First-principles data

When a free pair of neutral potassium and cadmium atoms (unrestricted formalism, lowest electronic state obtained) is calculated with scalar-relativistic r2SCAN, the spin-squared expectation value ⟨S²⟩ at 0.6 Å is 1.15, the spin-squared expectation value ⟨S²⟩ at 0.7 Å is 0.76, the spin-squared expectation value ⟨S²⟩ at 0.8 Å is 0.76, the spin-squared expectation value ⟨S²⟩ at 0.9 Å is 0.76, the spin-squared expectation value ⟨S²⟩ at 1 Å is 0.76 and the spin-squared expectation value ⟨S²⟩ at 1.1 Å is 0.76.
We ran scalar-relativistic r2SCAN on a free pair of neutral beryllium and potassium atoms (unrestricted formalism, lowest electronic state obtained) and found that its spin-squared expectation value ⟨S²⟩ at 2.2 Å is 0.77, its spin-squared expectation value ⟨S²⟩ at 2.4 Å is 0.76, its spin-squared expectation value ⟨S²⟩ at 2.6 Å is 0.77, its spin-squared expectation value ⟨S²⟩ at 2.8 Å is 0.77 and its spin-squared expectation value ⟨S²⟩ at 3 Å is 0.78.
When an isolated pair of neutral Ne and In atoms (lowest electronic state found, spin-unrestricted) is calculated with scalar-relativistic r2SCAN, the spin-squared expectation value ⟨S²⟩ at 0.5 Å is 0.76, the spin-squared expectation value ⟨S²⟩ at 0.6 Å is 0.76, the spin-squared expectation value ⟨S²⟩ at 0.7 Å is 0.76, the spin-squared expectation value ⟨S²⟩ at 0.8 Å is 0.76, the spin-squared expectation value ⟨S²⟩ at 0.9 Å is 3.76 and the spin-squared expectation value ⟨S²⟩ at 1 Å is 3.75.
When a free pair of neutral germanium and ruthenium atoms (unrestricted formalism, lowest electronic state obtained) is calculated with scalar-relativistic r2SCAN, the spin-squared expectation value ⟨S²⟩ at 0.7 Å is 0.00, the spin-squared expectation value ⟨S²⟩ at 0.8 Å is 0.00, the spin-squared expectation value ⟨S²⟩ at 0.9 Å is 0.00, the spin-squared expectation value ⟨S²⟩ at 1 Å is 0.00, the spin-squared expectation value ⟨S²⟩ at 1.1 Å is 0.00 and the spin-squared expectation value ⟨S²⟩ at 1.2 Å is 0.02.
When an isolated pair of neutral N and W atoms (lowest electronic state found, spin-unrestricted) is calculated with scalar-relativistic r2SCAN, the spin-squared expectation value ⟨S²⟩ at 0.2 Å is 0.75, the spin-squared expectation value ⟨S²⟩ at 0.25 Å is 0.75, the spin-squared expectation value ⟨S²⟩ at 0.3 Å is 0.75, the spin-squared expectation value ⟨S²⟩ at 0.35 Å is 0.75, the spin-squared expectation value ⟨S²⟩ at 0.4 Å is 0.75 and the spin-squared expectation value ⟨S²⟩ at 0.45 Å is 0.75.
We ran scalar-relativistic r2SCAN on a free pair of neutral lithium and xenon atoms (unrestricted formalism, lowest electronic state obtained) and found that its spin-squared expectation value ⟨S²⟩ at 0.35 Å is 0.75, its spin-squared expectation value ⟨S²⟩ at 0.4 Å is 0.75, its spin-squared expectation value ⟨S²⟩ at 0.45 Å is 0.75, its spin-squared expectation value ⟨S²⟩ at 0.5 Å is 0.75, its spin-squared expectation value ⟨S²⟩ at 0.6 Å is 0.75 and its spin-squared expectation value ⟨S²⟩ at 0.7 Å is 0.75.
When a free pair of neutral germanium and tin atoms (unrestricted formalism, lowest electronic state obtained) is calculated with scalar-relativistic r2SCAN, the spin-squared expectation value ⟨S²⟩ at 0.7 Å is 2.00, the spin-squared expectation value ⟨S²⟩ at 0.8 Å is 0.00, the spin-squared expectation value ⟨S²⟩ at 0.9 Å is 0.00, the spin-squared expectation value ⟨S²⟩ at 1 Å is 0.00, the spin-squared expectation value ⟨S²⟩ at 1.1 Å is 0.00 and the spin-squared expectation value ⟨S²⟩ at 1.2 Å is 0.00.
We ran scalar-relativistic r2SCAN on an isolated pair of neutral V and Kr atoms (lowest electronic state found, spin-unrestricted) and found that its spin-squared expectation value ⟨S²⟩ at 0.6 Å is 0.77, its spin-squared expectation value ⟨S²⟩ at 0.7 Å is 3.76, its spin-squared expectation value ⟨S²⟩ at 0.8 Å is 3.76, its spin-squared expectation value ⟨S²⟩ at 0.9 Å is 3.76, its spin-squared expectation value ⟨S²⟩ at 1 Å is 3.77 and its spin-squared expectation value ⟨S²⟩ at 1.1 Å is 8.76.
When a free pair of neutral krypton and iodine atoms (unrestricted formalism, lowest electronic state obtained) is calculated with scalar-relativistic r2SCAN, the spin-squared expectation value ⟨S²⟩ at 0.7 Å is 0.75, the spin-squared expectation value ⟨S²⟩ at 0.8 Å is 0.75, the spin-squared expectation value ⟨S²⟩ at 0.9 Å is 0.75, the spin-squared expectation value ⟨S²⟩ at 1 Å is 0.75, the spin-squared expectation value ⟨S²⟩ at 1.1 Å is 0.75 and the spin-squared expectation value ⟨S²⟩ at 1.2 Å is 0.75.
When an isolated pair of neutral Ar and W atoms (lowest electronic state found, spin-unrestricted) is calculated with scalar-relativistic r2SCAN, the spin-squared expectation value ⟨S²⟩ at 1.3 Å is 6.02, the spin-squared expectation value ⟨S²⟩ at 1.4 Å is 6.03, the spin-squared expectation value ⟨S²⟩ at 1.5 Å is 6.03, the spin-squared expectation value ⟨S²⟩ at 1.6 Å is 6.03, the spin-squared expectation value ⟨S²⟩ at 1.8 Å is 6.04 and the spin-squared expectation value ⟨S²⟩ at 2 Å is 6.04.
When an isolated pair of neutral P and Rb atoms (lowest electronic state found, spin-unrestricted) is calculated with scalar-relativistic r2SCAN, the spin-squared expectation value ⟨S²⟩ at 0.2 Å is 2.01, the spin-squared expectation value ⟨S²⟩ at 0.25 Å is 2.00, the spin-squared expectation value ⟨S²⟩ at 0.3 Å is 2.00, the spin-squared expectation value ⟨S²⟩ at 0.35 Å is 2.01, the spin-squared expectation value ⟨S²⟩ at 0.4 Å is 2.00 and the spin-squared expectation value ⟨S²⟩ at 0.45 Å is 2.00.
When a free pair of neutral oxygen and sodium atoms (unrestricted formalism, lowest electronic state obtained) is calculated with scalar-relativistic r2SCAN, the spin-squared expectation value ⟨S²⟩ at 0.7 Å is 0.75, the spin-squared expectation value ⟨S²⟩ at 0.8 Å is 0.75, the spin-squared expectation value ⟨S²⟩ at 0.9 Å is 0.75, the spin-squared expectation value ⟨S²⟩ at 1 Å is 0.75, the spin-squared expectation value ⟨S²⟩ at 1.1 Å is 0.75 and the spin-squared expectation value ⟨S²⟩ at 1.2 Å is 0.75.
We ran scalar-relativistic r2SCAN on a free pair of neutral helium and krypton atoms (unrestricted formalism, lowest electronic state obtained) and found that its spin-squared expectation value ⟨S²⟩ at 0.3 Å is 0.00, its spin-squared expectation value ⟨S²⟩ at 0.35 Å is 0.00, its spin-squared expectation value ⟨S²⟩ at 0.4 Å is 0.00, its spin-squared expectation value ⟨S²⟩ at 0.45 Å is 0.00, its spin-squared expectation value ⟨S²⟩ at 0.5 Å is 0.00 and its spin-squared expectation value ⟨S²⟩ at 0.6 Å is 0.00.
When a free pair of neutral copper and lutetium atoms (unrestricted formalism, lowest electronic state obtained) is calculated with scalar-relativistic r2SCAN, the spin-squared expectation value ⟨S²⟩ at 0.8 Å is 2.04, the spin-squared expectation value ⟨S²⟩ at 0.9 Å is 2.03, the spin-squared expectation value ⟨S²⟩ at 1 Å is 2.05, the spin-squared expectation value ⟨S²⟩ at 1.1 Å is 2.09, the spin-squared expectation value ⟨S²⟩ at 1.2 Å is 2.13 and the spin-squared expectation value ⟨S²⟩ at 1.3 Å is 2.16.
When a free pair of neutral molybdenum and indium atoms (unrestricted formalism, lowest electronic state obtained) is calculated with scalar-relativistic r2SCAN, the spin-squared expectation value ⟨S²⟩ at 1.4 Å is 0.78, the spin-squared expectation value ⟨S²⟩ at 1.5 Å is 3.86, the spin-squared expectation value ⟨S²⟩ at 1.6 Å is 3.85, the spin-squared expectation value ⟨S²⟩ at 1.8 Å is 3.90, the spin-squared expectation value ⟨S²⟩ at 2 Å is 8.90 and the spin-squared expectation value ⟨S²⟩ at 2.2 Å is 9.00.
When a free pair of neutral fluorine and antimony atoms (unrestricted formalism, lowest electronic state obtained) is calculated with scalar-relativistic r2SCAN, the spin-squared expectation value ⟨S²⟩ at 1.8 Å is 2.01.
When a free pair of neutral fluorine and neon atoms (unrestricted formalism, lowest electronic state obtained) is calculated with scalar-relativistic r2SCAN, the spin-squared expectation value ⟨S²⟩ at 1.3 Å is 0.75, the spin-squared expectation value ⟨S²⟩ at 1.4 Å is 0.75, the spin-squared expectation value ⟨S²⟩ at 1.5 Å is 0.75, the spin-squared expectation value ⟨S²⟩ at 1.6 Å is 0.75, the spin-squared expectation value ⟨S²⟩ at 1.8 Å is 0.75 and the spin-squared expectation value ⟨S²⟩ at 2 Å is 0.75.
When a free pair of neutral copper and ruthenium atoms (unrestricted formalism, lowest electronic state obtained) is calculated with scalar-relativistic r2SCAN, the spin-squared expectation value ⟨S²⟩ at 0.7 Å is 0.76, the spin-squared expectation value ⟨S²⟩ at 0.8 Å is 0.76, the spin-squared expectation value ⟨S²⟩ at 0.9 Å is 0.77, the spin-squared expectation value ⟨S²⟩ at 1 Å is 0.78, the spin-squared expectation value ⟨S²⟩ at 1.1 Å is 0.77 and the spin-squared expectation value ⟨S²⟩ at 1.2 Å is 0.76.
When a free pair of neutral copper and cadmium atoms (unrestricted formalism, lowest electronic state obtained) is calculated with scalar-relativistic r2SCAN, the spin-squared expectation value ⟨S²⟩ at 0.3 Å is 0.75, the spin-squared expectation value ⟨S²⟩ at 0.35 Å is 0.76, the spin-squared expectation value ⟨S²⟩ at 0.4 Å is 0.76, the spin-squared expectation value ⟨S²⟩ at 0.45 Å is 0.79, the spin-squared expectation value ⟨S²⟩ at 0.5 Å is 3.76 and the spin-squared expectation value ⟨S²⟩ at 0.6 Å is 0.76.
When a free pair of neutral fluorine and tungsten atoms (unrestricted formalism, lowest electronic state obtained) is calculated with scalar-relativistic r2SCAN, the spin-squared expectation value ⟨S²⟩ at 1.1 Å is 0.76, the spin-squared expectation value ⟨S²⟩ at 1.2 Å is 0.76, the spin-squared expectation value ⟨S²⟩ at 1.3 Å is 0.77, the spin-squared expectation value ⟨S²⟩ at 1.4 Å is 0.78, the spin-squared expectation value ⟨S²⟩ at 1.5 Å is 3.78 and the spin-squared expectation value ⟨S²⟩ at 1.6 Å is 8.76.
We ran scalar-relativistic r2SCAN on an isolated pair of neutral Ru and I atoms (lowest electronic state found, spin-unrestricted) and found that its spin-squared expectation value ⟨S²⟩ at 1.4 Å is 0.76, its spin-squared expectation value ⟨S²⟩ at 1.5 Å is 0.76, its spin-squared expectation value ⟨S²⟩ at 1.6 Å is 3.77, its spin-squared expectation value ⟨S²⟩ at 1.8 Å is 3.77, its spin-squared expectation value ⟨S²⟩ at 2 Å is 3.77 and its spin-squared expectation value ⟨S²⟩ at 2.2 Å is 3.77.
We ran scalar-relativistic r2SCAN on an isolated pair of neutral Na and Se atoms (lowest electronic state found, spin-unrestricted) and found that its spin-squared expectation value ⟨S²⟩ at 1.1 Å is 0.76, its spin-squared expectation value ⟨S²⟩ at 1.2 Å is 0.76, its spin-squared expectation value ⟨S²⟩ at 1.3 Å is 0.76, its spin-squared expectation value ⟨S²⟩ at 1.4 Å is 0.75, its spin-squared expectation value ⟨S²⟩ at 1.5 Å is 0.75 and its spin-squared expectation value ⟨S²⟩ at 1.6 Å is 0.75.
When a free pair of neutral boron and magnesium atoms (unrestricted formalism, lowest electronic state obtained) is calculated with scalar-relativistic r2SCAN, the spin-squared expectation value ⟨S²⟩ at 1.3 Å is 3.75, the spin-squared expectation value ⟨S²⟩ at 1.4 Å is 3.76, the spin-squared expectation value ⟨S²⟩ at 1.5 Å is 3.76, the spin-squared expectation value ⟨S²⟩ at 1.6 Å is 3.77, the spin-squared expectation value ⟨S²⟩ at 1.8 Å is 3.78 and the spin-squared expectation value ⟨S²⟩ at 2 Å is 1.31.
When an isolated pair of neutral Ru and Lu atoms (lowest electronic state found, spin-unrestricted) is calculated with scalar-relativistic r2SCAN, the spin-squared expectation value ⟨S²⟩ at 0.35 Å is 0.76, the spin-squared expectation value ⟨S²⟩ at 0.4 Å is 3.76, the spin-squared expectation value ⟨S²⟩ at 0.45 Å is 0.75, the spin-squared expectation value ⟨S²⟩ at 0.5 Å is 0.75, the spin-squared expectation value ⟨S²⟩ at 0.6 Å is 0.75 and the spin-squared expectation value ⟨S²⟩ at 0.7 Å is 0.76.
We ran scalar-relativistic r2SCAN on a free pair of neutral lanthanum and lutetium atoms (unrestricted formalism, lowest electronic state obtained) and found that its spin-squared expectation value ⟨S²⟩ at 2.6 Å is 6.17.
When a free pair of neutral vanadium and zinc atoms (unrestricted formalism, lowest electronic state obtained) is calculated with scalar-relativistic r2SCAN, the spin-squared expectation value ⟨S²⟩ at 1.2 Å is 8.76, the spin-squared expectation value ⟨S²⟩ at 1.3 Å is 8.76, the spin-squared expectation value ⟨S²⟩ at 1.4 Å is 8.76, the spin-squared expectation value ⟨S²⟩ at 1.5 Å is 8.77, the spin-squared expectation value ⟨S²⟩ at 1.6 Å is 8.78 and the spin-squared expectation value ⟨S²⟩ at 1.8 Å is 8.79.
When a free pair of neutral carbon and calcium atoms (unrestricted formalism, lowest electronic state obtained) is calculated with scalar-relativistic r2SCAN, the spin-squared expectation value ⟨S²⟩ at 0.8 Å is 0.00, the spin-squared expectation value ⟨S²⟩ at 0.9 Å is 0.00, the spin-squared expectation value ⟨S²⟩ at 1 Å is 0.00, the spin-squared expectation value ⟨S²⟩ at 1.1 Å is 0.00, the spin-squared expectation value ⟨S²⟩ at 1.2 Å is 0.00 and the spin-squared expectation value ⟨S²⟩ at 1.3 Å is 0.00.
We ran scalar-relativistic r2SCAN on a free pair of neutral rhodium and lutetium atoms (unrestricted formalism, lowest electronic state obtained) and found that its spin-squared expectation value ⟨S²⟩ at 0.8 Å is 2.00, its spin-squared expectation value ⟨S²⟩ at 0.9 Å is 0.28, its spin-squared expectation value ⟨S²⟩ at 1 Å is 0.19, its spin-squared expectation value ⟨S²⟩ at 1.1 Å is 0.23, its spin-squared expectation value ⟨S²⟩ at 1.2 Å is 0.30 and its spin-squared expectation value ⟨S²⟩ at 1.3 Å is 0.34.
When a free pair of neutral chlorine and germanium atoms (unrestricted formalism, lowest electronic state obtained) is calculated with scalar-relativistic r2SCAN, the spin-squared expectation value ⟨S²⟩ at 1.8 Å is 0.76 and the spin-squared expectation value ⟨S²⟩ at 2 Å is 0.76.
We ran scalar-relativistic r2SCAN on a free pair of neutral oxygen and cadmium atoms (unrestricted formalism, lowest electronic state obtained) and found that its spin-squared expectation value ⟨S²⟩ at 0.2 Å is 0.00, its spin-squared expectation value ⟨S²⟩ at 0.25 Å is 0.00, its spin-squared expectation value ⟨S²⟩ at 0.3 Å is 0.00, its spin-squared expectation value ⟨S²⟩ at 0.35 Å is 0.00, its spin-squared expectation value ⟨S²⟩ at 0.4 Å is 0.00 and its spin-squared expectation value ⟨S²⟩ at 0.45 Å is 0.00.
When a free pair of neutral oxygen and rubidium atoms (unrestricted formalism, lowest electronic state obtained) is calculated with scalar-relativistic r2SCAN, the spin-squared expectation value ⟨S²⟩ at 1 Å is 0.75, the spin-squared expectation value ⟨S²⟩ at 1.1 Å is 0.75, the spin-squared expectation value ⟨S²⟩ at 1.2 Å is 0.75, the spin-squared expectation value ⟨S²⟩ at 1.3 Å is 0.75, the spin-squared expectation value ⟨S²⟩ at 1.4 Å is 0.75 and the spin-squared expectation value ⟨S²⟩ at 1.5 Å is 0.75.
We ran scalar-relativistic r2SCAN on a free pair of neutral tellurium and cesium atoms (unrestricted formalism, lowest electronic state obtained) and found that its spin-squared expectation value ⟨S²⟩ at 1.4 Å is 0.75, its spin-squared expectation value ⟨S²⟩ at 1.5 Å is 0.75, its spin-squared expectation value ⟨S²⟩ at 1.6 Å is 0.75, its spin-squared expectation value ⟨S²⟩ at 1.8 Å is 0.75, its spin-squared expectation value ⟨S²⟩ at 2 Å is 0.75 and its spin-squared expectation value ⟨S²⟩ at 2.2 Å is 0.75.